Simulation summary

DFT-PBE predicts that a neutral missing Na atom (next to 1 Bi, 10 Na and 3 Tl) in BiTlNa6 (R-3m, no. 166) (32-site supercell) has a N(E) within ~0.4 eV of E_F of 0.407 states/eV per atom.